At the HSE06 ΔSCF on r2SCAN+rVV10 geometries level, a Si atom (in C4H12NSi; bonded to 2 H and N, and to O of the surface) of reacted SiH3(NEt2) (split into C4H12NSi (on Al and O) and H (on Al)) on bare α-Al2O3(0001) (coverage 0.73 per nm²) (remark: its lab check passed, but had no case like this; other products may be lower) shows a binding energy E_b of the silicon 2p3/2 level with respect to the vacuum level of the surface without adsorbates (calibrated to one measured line) of 107.02 eV.

At the transition-state theory on ωB97M-V//r2SCAN+rVV10 level, the reaction O-H* + TiCl4 → O-TiCl3* + HCl (first ligand exchange) on hydroxylated (001) surface of anatase TiO2, bearing 4.7 terminal OH groups per square nanometre (surface supercell of 1.28 nm²) (remark: r2SCAN+rVV10 missed its lab check on barriers; a more strongly bound state lies off this path; other bonds change too; the products lie above the transition state) shows a log10 k (s⁻¹) for barrier crossing from the adsorbed state, 100 °C of 9.8, a log10 k (s⁻¹) for barrier crossing from the adsorbed state, 200 °C of 10.4, a log10 k (s⁻¹) for barrier crossing from the adsorbed state, 300 °C of 10.8 and a log10 k (s⁻¹) for barrier crossing from the adsorbed state, 400 °C of 11.1.

According to LAK on r2SCAN geometries, an O atom (bonded to 2 In and 1 Ga at 1.93 to 2.21 Å) in amorphous InGaZnO4 (cooled at 3 K/ps) (defect-free, quenched sample 2) (remark: such values missed their lab check; a learned potential made the glass) has an oxygen-17 quadrupolar coupling C_Q of 4.43 MHz.

According to ωB97X-D3(BJ), gaseous SnCpCl3⁻ (doublet, anion of: trichloro(cyclopentadienyl)tin) has a Hirshfeld charge on Sn of 0.40 e, a Hirshfeld partial charge on the cyclopentadienyl (Cp) ligand of -0.40 e, a lowest net atomic charge on Cl from Hirshfeld population analysis of -0.36 e, a maximum Hirshfeld partial charge among the Cl atoms of -0.32 e, a Sn Hirshfeld spin population of 0.36 and a Hirshfeld spin density on the cyclopentadienyl ligand of 0.35.

According to r2SCAN+rVV10, single Y atom on suspended single-layer 1H-MoSe2 with one V_Se in the top face (adsorption site on approach from below) has an Y Bader charge of 1.38 e, a Hirshfeld spin population of Y, N↑ − N↓ of 0.76 μ_B, a net spin moment of 3 μ_B and a nearest-neighbour Y–Se distance of 2.63 Å.

According to harmonic transition-state theory on RPBE//rev-vdW-DF2, the reaction CH3* + O* → CH2* + OH* on the Rh(211) surface has a log10 of the forward rate constant in site⁻¹ s⁻¹ at 200 °C and unit coverages of -1.6, a log10 of the forward rate constant in site⁻¹ s⁻¹ at 300 °C and unit coverages of 0.8, a log10 of the forward rate constant in site⁻¹ s⁻¹ at 400 °C and unit coverages of 2.5 and a log10 of the backward rate constant in site⁻¹ s⁻¹ at 300 °C and unit coverages of -0.6.

At the scalar-relativistic r2SCAN level, an isolated pair of neutral He and Hg atoms (lowest electronic state found) shows an energy of the next electron configuration found above the lowest at 0.8 Å separation of 0.40 eV and an energy of the next electron configuration found above the lowest at 0.9 Å separation of 0.71 eV.

At the DFT (r2SCAN) level, an O atom (bonded to 1 Ga and 3 Zn; 2.70 Å from the defect) at interstitial H (charge -1; as a hydroxyl; nearest metals Zn at 2.3 Å, Zn at 2.4 Å, Ga at 2.5 Å, In at 2.7 Å and In at 3.0 Å) in a-InGaZnO (In:Ga:Zn = 1:2:1) (remark: not checked against measurements; a learned potential made the glass; metals trap two of the electrons, and in HSE06 such forms are almost never as stable as charge +1; without the cell's charged background, about 0.2 eV higher per unit of positive charge; with the core hole its sign may differ) shows an initial-state O 1s core-level shift (CLS) from the mean O binding energy in the defect-free film of 0.37 eV and an O 1s binding energy shift without final-state effects, relative to the same atom in the absence of the defect of -0.09 eV.